Computed values

r2SCAN run on Hf3PdAu2Al3 (P-62m) finished: aluminum 3p occupation number per atom = 2.5, mean energy of the filled aluminum 3p states measured from the Fermi level = -3.39 eV
r2SCAN+U run on Li8 Mn4 O11 (P1) finished: manganese 3d occupation number per atom = 4.9, Mn 3d-band center vs. VBM (occupied states) = -3.84 eV, oxygen 2p occupation number per atom = 5.2, O 2p-band center vs. VBM (occupied states) = -3.02 eV
r2SCAN run on Au1 P2 Pd5 (Immm) finished: palladium 4d occupation number per atom = 9.1, mean energy of the filled palladium 4d states measured from the Fermi level = -3.49 eV, gold 5d occupation number per atom = 9.8, mean energy of the filled gold 5d states measured from the Fermi level = -3.84 eV, phosphorus 3p occupation number per atom = 3.4, mean energy of the filled phosphorus 3p states measured from the Fermi level = -5.35 eV
r2SCAN run on AgP4N7 (Pmn21) finished: silver 4d occupation number per atom = 10, Ag 4d-band center vs. VBM (occupied states) = -1.47 eV, phosphorus 3p occupation number per atom = 1.5, P 3p-band center vs. VBM (occupied states) = -7.24 eV, nitrogen 2p occupation number per atom = 4.3, N 2p-band center vs. VBM (occupied states) = -4.02 eV
r2SCAN run on Ba2Pt3Zn6 (P-62m) finished: barium 5p occupation number per atom = 6.0, mean energy of the filled barium 5p states measured from the Fermi level = -13.35 eV, platinum 5d occupation number per atom = 9.5, mean energy of the filled platinum 5d states measured from the Fermi level = -3.02 eV, zinc 3d occupation number per atom = 10, mean energy of the filled zinc 3d states measured from the Fermi level = -7.39 eV
r2SCAN run on S1 Y1 Zr1 (P4/nmm) finished: yttrium 4d occupation number per atom = 2.0, zirconium 4d occupation number per atom = 3.0, mean energy of the filled zirconium 4d states measured from the Fermi level = -1.14 eV, sulfur 3p occupation number per atom = 4.7, mean energy of the filled sulfur 3p states measured from the Fermi level = -4.97 eV
r2SCAN run on Ga4 Ni1 Ru2 Sc1 (R3̄m) finished: gallium 4s occupation number per atom = 1.1, mean energy of the filled gallium 4s states measured from the Fermi level = -7.42 eV, gallium 4p occupation number per atom = 2.1, mean energy of the filled gallium 4p states measured from the Fermi level = -4.04 eV
r2SCAN+rVV10 run on Mg1 O8 Ru2 (P1) finished: ruthenium 4d occupation number per atom = 5.2, Ru 4d-band center vs. VBM (occupied states) = -6.75 eV, oxygen 2p occupation number per atom = 4.7, O 2p-band center vs. VBM (occupied states) = -4.07 eV
r2SCAN run on CaScIO6 (P-31c) finished: scandium 3d occupation number per atom = 1.1, Sc 3d-band center vs. VBM (occupied states) = -2.33 eV, iodine 5p occupation number per atom = 1.4, I 5p-band center vs. VBM (occupied states) = -5.68 eV, oxygen 2p occupation number per atom = 5.0, O 2p-band center vs. VBM (occupied states) = -1.94 eV
r2SCAN+rVV10 run on Ba1 I1 La1 O2 (P2₁/m) finished: oxygen 2p occupation number per atom = 5.0, O 2p-band center vs. VBM (occupied states) = -0.92 eV, iodine 5p occupation number per atom = 5.5, I 5p-band center vs. VBM (occupied states) = -1.65 eV
r2SCAN run on zinc carbonate (Pnma) finished: zinc 3d occupation number per atom = 10, Zn 3d-band center vs. VBM (occupied states) = -4.39 eV, carbon 2p occupation number per atom = 1.4, C 2p-band center vs. VBM (occupied states) = -6.58 eV, oxygen 2p occupation number per atom = 4.9, O 2p-band center vs. VBM (occupied states) = -3.74 eV
r2SCAN+rVV10 run on C₄H₁₄Br₄N₂Pd (P2₁/c) finished: nitrogen 2p occupation number per atom = 3.7, N 2p-band center vs. VBM (occupied states) = -8.69 eV, hydrogen 1s occupation number per atom = 0.6, H 1s-band center vs. VBM (occupied states) = -6.57 eV, palladium 4d occupation number per atom = 8.9, Pd 4d-band center vs. VBM (occupied states) = -1.86 eV